First-principles data

* L12 FeNi3(111) slab (Pm-3m), slab thickness = 8.1 Å: MACE-MPA-0 (machine-learned potential) surface formation energy 2.3 J m-2
* BaN2(010) slab (C2/c), slab thickness = 6.5 Å: DFT (PBEsol) surface formation energy 0.6 J m-2
* ZnNaSb(100) slab (P4/nmm), slab thickness = 4.4 Å: WC surface formation energy 0.5 J m-2
* SnPbSSe (P3m1), (11-20) surface, 6.1 Å film: DFT (PBEsol) surface formation energy 0.4 J m-2
* WTaO4(110) slab (I41md), slab thickness = 7.4 Å: DFT (PBE) (remark: doubtful: it includes the strain energy of another functional's geometry) surface formation energy 1.3 J m-2
* MnNiTe2 (R-3m), (11-20) surface, 3.8 Å film: DFT (PBEsol) (remark: doubtful) surface formation energy 0.6 J m-2
* rutile VO2(100) slab, slab thickness = 6.9 Å: SevenNet-0 (machine-learned potential) surface formation energy 0.7 J m-2
* fcc Mg(311) slab, slab thickness = 5.4 Å: r²SCAN+D4 surface formation energy 0.8 J m-2 [experiment: Mg (P63/mmc): mean surface energy = 0.79 J/m²]
* AlB2-type Al2Th(11-20) slab, slab thickness = 11.0 Å: r²SCAN+rVV10 surface formation energy 1.7 J m-2
* CdZnO2(110) slab (P4/mmm), slab thickness = 6.8 Å: LDA+U (remark: doubtful: it includes the strain energy of another functional's geometry) surface formation energy 0.7 J m-2
* γ-AlTi(110) slab (P4/mmm), slab thickness = 6.0 Å: DFT-LDA (remark: doubtful: it includes the strain energy of another functional's geometry) surface formation energy 2.0 J m-2
* NbP(110) slab (I41md), slab thickness = 5.9 Å: TPSS (remark: doubtful: it includes the strain energy of another functional's geometry) surface formation energy 2.3 J m-2
* Fe2PtCo (Pmmm), (110) surface, 6.3 Å film: rSCAN (remark: doubtful: it includes the strain energy of another functional's geometry) surface formation energy 1.8 J m-2
* AuGe2(311) slab (Fm-3m), slab thickness = 9.3 Å: PET-MAD-S 1.6 (machine-learned potential) surface formation energy 0.7 J m-2
* chalcopyrite AgInS2 (I-42d), (110) surface, 4.1 Å film: MACE-MPA-0+D3(BJ) (machine-learned potential) surface formation energy 0.5 J m-2
* monoclinic AlGaO3(001) slab (C2/m), slab thickness = 16.7 Å: DFT (PBEsol) surface formation energy 1.3 J m-2